DFT results

When ditantalum silicide (Pnma) is calculated with HSE06, the density of states within about 0.4 eV of the Fermi energy is 0.288 states/eV per atom.
We ran PBEsol on substitutional cobalt on the nickel site in Al4NiRh2Ru (Amm2) (sublattice concentration 1/4) and found that its density of states within about 0.4 eV of the Fermi energy is 0.280 states/eV per atom.
We ran HSE06 on a neutral copper antisite on the gold site (next to 3 Bi, 2 Cu and 3 Sn) in BiSn3Cu2Au2 (P3m1) (supercell of 32 atoms) and found that its density of states within about 0.4 eV of the Fermi energy is 0.367 states/eV per atom.
When a substitutional gold dopant in fcc elemental iron (sublattice concentration 1/27) is calculated with LDA (VWN), the density of states within about 0.4 eV of the Fermi energy is 1.425 states/eV per atom, the spin polarisation near the Fermi level is -41.16 %, the total spin moment m_s of the cell is 67.35 Bohr magnetons and the maximum local spin moment is 2.614 Bohr magnetons.
We ran MS2 on Co2Ni2IrAl5 (C2/m) and found that its density of states within about 0.4 eV of the Fermi energy is 0.457 states/eV per atom.
We ran optB86b-vdW on a neutral native vanadium interstitial in VSiC2 (P3m1) (supercell of 48 atoms) and found that its density of states within about 0.4 eV of the Fermi energy is 0.463 states/eV per atom.
When a neutral S vacancy in Hf6NS (P-31c) (32-atom cell) is calculated with r²SCAN, the density of states within about 0.4 eV of the Fermi energy is 0.531 states/eV per atom.
When Mn2Co3NiAu2N (Fmm2) is calculated with PBEsol, the density of states within about 0.4 eV of the Fermi energy is 0.830 states/eV per atom, the spin polarisation near the Fermi level is -21.79 %, the maximum local spin moment is 2.711 Bohr magnetons and the E_mix (ref. Mn2Ni4Au2N and Mn2Co4Au2N, both I4/mmm) is 5.757 meV per atom.
When InRuMg2 (P63/mmc) is calculated with LDA, the density of states within about 0.4 eV of the Fermi energy is 0.537 states/eV per atom.
When Cd6Ru (Fm-3m) is calculated with SCAN+rVV10, the density of states within about 0.4 eV of the Fermi energy is 0.411 states/eV per atom.
When Au4Ta2Nb3Zr (Amm2) is calculated with HSE06, the density of states within about 0.4 eV of the Fermi energy is 0.524 states/eV per atom and the E_mix (ref. Nb2TaAu2 and Zr2TaAu2, both I4/mmm) is -0.116 meV per atom.
When substitutional tellurium on the selenium site in BiLa3Se2 (P-3m1) (sublattice concentration 1/8) is calculated with HSE06, the density of states within about 0.4 eV of the Fermi energy is 0.384 states/eV per atom.
When substitutional niobium on the scandium site (next to 8 Sc and 4 Zr) in ZrSc4Mg (P4/mmm) (sublattice concentration 1/16) is calculated with rev-vdW-DF2, the density of states within about 0.4 eV of the Fermi energy is 1.415 states/eV per atom.
When a neutral carbon interstitial defect in U3As4 (I-43d) (supercell of 28 atoms) is calculated with PBEsol, the density of states within about 0.4 eV of the Fermi energy is 2.019 states/eV per atom, the spin polarisation near the Fermi level is 72.69 %, the total spin moment m_s of the cell is 21.77 Bohr magnetons and the maximum local spin moment is 1.700 Bohr magnetons.
When substitutional cadmium on the aluminum site in AlNb4C3 MAX phase (dopant: Cd, 25%) is calculated with r²SCAN, the density of states within about 0.4 eV of the Fermi energy is 0.302 states/eV per atom.
We ran HSE06 on the neutral gallium vacancy (4-fold site) in Ga3AuBa2Ge4 (P-4m2) (supercell of 30 atoms) and found that its density of states within about 0.4 eV of the Fermi energy is 0.284 states/eV per atom.
When HfY2P3 (I4/mmm) is calculated with r²SCAN, the density of states within about 0.4 eV of the Fermi energy is 0.256 states/eV per atom.
We ran rMS-RPBEl on Cr3Si-type AlMo3 and found that its density of states within about 0.4 eV of the Fermi energy is 0.438 states/eV per atom.
We ran PBEsol on Sc3Ti2N4 (C2/m) and found that its density of states within about 0.4 eV of the Fermi energy is 0.385 states/eV per atom.
We ran r²SCAN on Y substituting for Bi in Bi2O2Te (I4/mmm) (1 in 10) and found that its density of states within about 0.4 eV of the Fermi energy is 0.023 states/eV per atom.
We ran r2SCAN+D3(BJ) on Sb4As2TeSe3 (Cm) and found that its density of states within about 0.4 eV of the Fermi energy is 0.081 states/eV per atom and its E_mix (ref. Sb2AsTe2 and Sb2AsSe2, both C2/m) is 12.15 meV per atom.
When the neutral silicon vacancy in Y3Si2 (P4/mbm) (supercell of 30 atoms) is calculated with r2SCAN+rVV10, the density of states within about 0.4 eV of the Fermi energy is 0.794 states/eV per atom.
We ran vdW-DF2 on Au substituting for Ag in HfPd6Ag (P4/mmm) (1 in 4) and found that its density of states within about 0.4 eV of the Fermi energy is 0.768 states/eV per atom.
We ran LDA on substitutional tantalum on the molybdenum site in MoCaO3 (Pnma) (sublattice concentration 1/8) and found that its density of states within about 0.4 eV of the Fermi energy is 0.475 states/eV per atom.
When a neutral tellurium antisite on the platinum site (site 5 of 5) in PtSeTe (P3m1) (supercell of 45 atoms) is calculated with HSE06+D3(BJ), the density of states within about 0.4 eV of the Fermi energy is 0.264 states/eV per atom.
We ran HISS on a neutral xenon interstitial defect in CsCl-type InYb (supercell of 32 atoms) and found that its density of states within about 0.4 eV of the Fermi energy is 0.384 states/eV per atom.
We ran HSE06 on substitutional zinc on the gallium site in GaIr7 (Fm-3m) (sublattice concentration 1/4) and found that its density of states within about 0.4 eV of the Fermi energy is 0.518 states/eV per atom.
When the neutral zinc vacancy in ZnMo2O4 (P-1) (supercell of 42 atoms) is calculated with PBEsol (remark: doubtful: this method may have relaxed the cell to another structure than the given one), the density of states within about 0.4 eV of the Fermi energy is 0.373 states/eV per atom.
When arsenic (Imma) is calculated with r2SCAN+D3(BJ), the density of states within about 0.4 eV of the Fermi energy is 0.087 states/eV per atom.
When Ni substituting for Pt in Y2PtSi3 (P6/mmm) (1 in 4) is calculated with r2SCAN+rVV10, the density of states within about 0.4 eV of the Fermi energy is 0.323 states/eV per atom.
When Al3Ru6NbTi2 (P-3m1) is calculated with PBEsol, the density of states within about 0.4 eV of the Fermi energy is 0.704 states/eV per atom, the modulus of rigidity (Hill average) is 103.2 GPa, the aggregate Young's modulus Y (VRH) is 270.0 GPa, the elastic stiffness constant C11 is 373.9 GPa, the elastic stiffness constant C12 is 166.5 GPa and the elastic stiffness constant C13 is 164.3 GPa.
We ran HISS on Ga substituting for Si in ZrCo3Si2 (P6/mmm) (1 in 12) and found that its density of states within about 0.4 eV of the Fermi energy is 0.270 states/eV per atom.